Task: estimate the r2SCAN with semicore states result for an O atom (bonded to 3 In and 1 Zn at 1.94 to 2.33 Å) in amorphous oxide with a metal composition of In:Ga:Zn = 3:1:1 (defect-free, melt-quenched sample 8) (remark: such values missed their lab check; a learned potential made the glass).
Answer: ¹⁷O QCC (C_Q) 3.65 MHz

Q: What does DFT (r2SCAN) give for the recoil ejection of MgCl from the surface of initially clean MgO(100) in which O is replaced by 2 Cl, 0.7 per square nanometre (outward normal recoil on the MgCl moiety as a whole, bridging ligands shared with neighbours included, surface coordination 4 Mg-O/3 Cl-Mg, Mg 2.45 Å down from the highest atom, 1.41 nm² surface cell, 0 K) (remark: not checked against measurements)?
A: The E$_{removal}$ (neutral MgCl to infinite separation, unrelaxed) is 10.63 eV.

Task: estimate the DFT-PBEsol result for the W monomer on Ta(110) with a quarter of the first-layer atoms replaced by Sb (remark: the same calculation in r2SCAN+rVV10 missed its lab check on metal adatoms; the adatom is metastable, as it's lower once it enters or rearranges the surface; the adatom is partly embedded, or the surface buckles under it; the added element's arrangement is assumed).
Answer: E$_{ads}$ (vs. isolated atom, negative = bound) -6.584 eV

Q: What does RPBE//rev-vdW-DF2 give for cyclopentadienyl (C5H5) on rhodium (100) (remark: the same calculation in rev-vdW-DF2 missed its lab check)?
A: The ΔE$_{f}$ [CH$_{4}$(g)/H$_{2}$(g) reference] is 5.10 eV.

Task: estimate the r2SCAN on r2SCAN+rVV10 geometries result for a Si atom (bonded to 4 Mo of the surface) of reacted SiI4 (split into Si (on Mo) and 4 × I (on Mo)) on clean (110) surface of molybdenum (θ = 0.89 nm⁻²) (remark: other products may be lower).
Answer: ground-state partial charge on Si from Bader analysis -0.24 e, Bader charge on Si in the core-hole state, including the charge of the hole -0.73 e and change in adsorbate Bader electron population from the ground state to the core-hole state (overestimates electron transfer) 1.46

Q: What does LAK on r2SCAN geometries give for SiGe (F-43m) with V on 3.12% of the Si sites (7.3×10²⁰ cm⁻³) (ordered alloy, periodic array of neutral dopants, at the undoped r2SCAN lattice, no spin-orbit coupling) (remark: not checked against measurements)?
A: The energy of the L valley above the CBM (undoped) is 0.451 eV and the doping-induced change in the conduction valley offset E$_{L}$ − E$_{c}$ is 0.008 eV.

Q: What does DFT (r2SCAN) give for a Ga atom (with a share of the trapped electrons; neighbours O at 1.87, 1.91 and 1.97 Å; nearest metal Ga at 2.40 Å; 1.56 Å from the defect) at an O vacancy holding one H (charge -1; as H on metal; the missing O was bonded to 3 Ga; nearest metals Ga at 1.6 Å, Ga at 1.7 Å, Ga at 2.1 Å, Ga at 3.2 Å and Ga at 3.6 Å) in a-Ga-Zn-O (cation ratio Ga:Zn = 5:1) (remark: not checked against measurements; a learned potential made the glass; metals trap two of the electrons; without the cell's charged background, about 0.2 eV higher per unit of positive charge; with the core hole its sign may differ)?
A: The Ga 1s binding energy shift without final-state effects, relative to the Ga average in the defect-free film is 0.13 eV and the Ga 1s binding energy shift without final-state effects, relative to the same atom in the absence of the defect is 0.36 eV.

Q: What does r2SCAN with HSE06 band edges give for interstitial Zn in InAl$_{7}$N$_{8}$ (Cm) (ordered alloy, Zn chemical potential of -0.03 eV with respect to elemental zinc) (remark: a lower state may be missing; not checked against measurements)?
A: The formation energy (charge -1, Fermi level at VBM) is 12.06 eV and the formation energy (charge -2, Fermi level at VBM) is 16.91 eV.